DFT results

| formula | case | theory | remark | piezoelectric constant e31 [C/m²] | piezoelectric constant e32 [C/m²] | piezoelectric constant e15 [C/m²] | piezoelectric constant e24 [C/m²] |
|---|---|---|---|---|---|---|---|
| vacancy-compensated Sc-doped Pca2₁ HfO2, Sc on 18.8% of cation sites and vacancies on 4.69% of O sites | σ = 0, Hf26Sc6O61 SQS (one configuration), monodomain, direction 1 = longest axis, direction 3 = +P defined from the fluorite structure | PBEsol | not checked against measurements; the polar phase is strongly distorted; a more distorted form of the stress-free polar phase is lower | 0.82 | -0.50 | 0.13 | 0.87 |